DFT results

Formula  Space group  System  Functional  Plasma energy of the free electrons [eV]
orthorhombic Sn$_{2}$Y  No. 63  -  r2SCAN, from the optical spectrum  5.07
orthorhombic Mo$_{4}$N$_{3}$  No. 44  -  r2SCAN, from the optical spectrum  4.24
MgTi2N3  Immm  -  r2SCAN, from the optical spectrum  4.56
Hf4C3  C2/m  wavelength: 633, thickness: 10  r2SCAN, from the optical spectrum  3.58
hexagonal PtMn$_{3}$  No. 194  -  r2SCAN, from the optical spectrum  3.63
tetragonal Ga$_{2}$Y$_{4}$O  No. 139  -  r2SCAN, from the optical spectrum  1.62
Sr2SnBi2  Immm  wavelength: 1550, thickness: 10  PBEsol, from the optical spectrum  4.06
rhombohedral Zr$_{3}$C$_{2}$  No. 166  -  r2SCAN+rVV10, from the optical spectrum  2.51
orthorhombic AlMoHf  No. 63  -  r2SCAN, from the optical spectrum  3.32
monoclinic TiZrTe$_{4}$  No. 10  -  r2SCAN+rVV10, from the optical spectrum  2.28
orthorhombic BiLa$_{3}$Te$_{2}$  No. 65  -  r2SCAN, from the optical spectrum  3.82
orthorhombic Ni$_{2}$LaSi  No. 63  -  r2SCAN, from the optical spectrum  3.96
monoclinic V$_{2}$CuTe$_{4}$  No. 12  -  r2SCAN, from the optical spectrum  2.68
TiTc2Sb  Fm-3m  -  r2SCAN+rVV10, from the optical spectrum  4.29
Sc4O  I41/amd  -  r2SCAN+rVV10, from the optical spectrum  1.62
tetragonal Sc$_{2}$GeO$_{2}$  No. 139  -  r2SCAN+rVV10, from the optical spectrum  5.44
Y10In3Bi3  P-62m  -  r2SCAN+rVV10, from the optical spectrum  1.44
tetragonal Y$_{4}$GeSe$_{3}$  No. 139  -  r2SCAN, from the optical spectrum  4.43
orthorhombic Sc$_{3}$SeS$_{2}$  No. 71  -  r2SCAN, from the optical spectrum  5.25
orthorhombic TiHfN  No. 65  -  r2SCAN, from the optical spectrum  3.81
orthorhombic TaSe$_{5}$  No. 63  -  r2SCAN, from the optical spectrum  3.54
monoclinic VTaC  No. 10  -  r2SCAN+rVV10, from the optical spectrum  3.43
trigonal Al$_{3}$Cu$_{2}$  No. 164  -  r2SCAN, from the optical spectrum  6.20
tetragonal PdScBC  No. 129  -  r2SCAN, from the optical spectrum  3.17
SrZn5  P6/mmm  -  r2SCAN, from the optical spectrum  6.05
SbTe2Se6  C2/m  -  r2SCAN+rVV10, from the optical spectrum  2.00
tetragonal V$_{5}$Ge$_{3}$  No. 140  -  r2SCAN, from the optical spectrum  1.31
Nb4CrSi3  I4/mcm  -  r2SCAN, from the optical spectrum  2.00
orthorhombic GaNi$_{2}$Tm$_{6}$  No. 71  -  r2SCAN, from the optical spectrum  1.81
tetragonal Nb$_{2}$SrKO$_{6}$  No. 123  -  r2SCAN+rVV10, from the optical spectrum  3.84
tetragonal Co$_{2}$YSi$_{2}$  No. 139  -  r2SCAN+rVV10, from the optical spectrum  4.10
Co3Al2Si  P4/mmm  -  r2SCAN, from the optical spectrum  4.93